First-principles data

| formula | case | theory | remark | C_Q(¹⁷O) [MHz] | electric field gradient asymmetry parameter |
|---|---|---|---|---|---|
| amorphous indium zinc oxide with an atomic In:Zn ratio of 5:1 | O atom (bonded to 4 In; 3.35 Å from the defect) at interstitial H (charge -1; as H on metal; nearest metals In at 1.8 Å, In at 1.9 Å, In at 3.0 Å, In at 3.5 Å and Zn at 3.6 Å) | r2SCAN | such values missed their lab check; a learned potential made the glass; usually not the lowest form at this charge | 1.22 | 0.12 |
| amorphous gallium zinc oxide with an atomic Ga:Zn ratio of 1:5 | O atom (bonded to 5 Zn at 2.00 to 2.31 Å), quenched, defect-free, sample ID 5 | r2SCAN | such values missed their lab check; a learned potential made the glass | 4.53 | 0.16 |